{"compound": "CaZnO2", "space_group": "P-4m2", "system": "-0.75% isotropic strain within the (001) plane", "method": "rigid-ion Morse (force field)", "remark": "doubtful: it relaxed to a cell whose proportions differ from the given one's by over 8%", "atomic volume [A^3/atom]": 12.6}
{"compound": "In2AlN3", "space_group": "I-4m2", "method": "PBE+D3", "compression modulus [GPa]": 142}
{"compound": "KNaLi2Se2", "space_group": "P4mm", "system": "+2% (001) biaxial strain, out-of-plane dimension fixed", "method": "GGA-PBE", "remark": "without LO-TO splitting", "maximum zone-center phonon frequency (no LO-TO splitting) [cm^-1]": 363}
{"compound": "GeS", "system": "sheet, -1.2% uniaxial strain in its plane, at right angles to a shortest lattice vector", "method": "LDA", "EA [eV]": 3.50}
{"compound": "Ba2SrTi3O9", "space_group": "Cmmm", "system": "-2% isotropic strain within the (001) plane", "method": "GGA-PBEsol", "theoretical energy band gap [eV]": 1.77}
{"compound": "LiCu3", "space_group": "I4/mmm", "method": "GGA-PBE", "atomic volume [A^3/atom]": 12.2}
{"compound": "LiNbO3", "space_group": "Pm-3m", "method": "LDA", "theoretical energy band gap [eV]": 1.56, "lab value": "LiNbO3 (trigonal, R3c): band gap = 4.0 eV"}
{"compound": "AsTe", "space_group": "Fm-3m", "system": "+1% (001) biaxial strain, out-of-plane dimension fixed", "method": "GGA-PBEsol", "lowest Γ-point phonon frequency excluding acoustic modes (imaginary reported as negative) [cm^-1]": 142.9}
{"compound": "W4AlN5", "space_group": "I4/m", "system": "external pressure of 3 GPa", "method": "SevenNet-l3i5 (machine-learned potential)", "atomic volume [A^3/atom]": 9.9}
{"compound": "MgCuO2", "space_group": "P-6m2", "method": "SevenNet-0 (machine-learned potential)", "lowest Γ-point phonon frequency excluding acoustic modes (imaginary reported as negative) [cm^-1]": 179.8}
{"compound": "PbSnF4", "space_group": "C2221", "system": "-1% biaxial strain in the (010) plane", "method": "LDA", "theoretical minimum direct band gap [eV]": 3.041, "lab value": "unstrained PbSnF4 (fluorite, Fm-3m): band gap = 3.5 eV (quenched to room temperature)"}
{"compound": "ordered AlTe0.5Se0.5", "space_group": "R3m", "method": "PBE+D3(BJ)", "lowest Γ-point phonon frequency excluding acoustic modes (imaginary reported as negative) [cm^-1]": 54.26}
{"compound": "Cu6PtGa", "space_group": "P4/mmm", "system": "-1% isotropic strain within the (110) plane", "method": "RPBE", "near-Fermi-level density of states (DOS, window half-width ≈ 0.2 eV) [states/eV per atom]": 0.345}
{"compound": "RuFe2Ni", "space_group": "P4/mmm", "system": "+3% uniaxial strain along [001]", "method": "GGA-PBE", "net magnetic moment μ [μB/atom]": 1.38}
{"compound": "CdMn4S5", "space_group": "R-3m", "system": "+0.75% isotropic strain within the (0001) plane", "method": "GGA-PBEsol", "unit-cell edge length a [Å]": 3.578, "cell length c [Å]": 43.98, "theoretical density [g/cm³]": 5.033, "mean NN distance [Å]": 2.509, "shortest Mn nearest-neighbour distance [Å]": 2.472, "distance from Mn to its farthest first-shell neighbor [Å]": 2.505}
{"compound": "TaRhIr2", "space_group": "P4/mmm", "system": "fixed TaRhCo2 cell", "method": "GGA-PBEsol", "ab-plane ρ × λ [10⁻¹⁶ Ω m²]": 9.917, "out-of-plane (c-axis) ρλ product [10⁻¹⁶ Ω m²]": 11.07}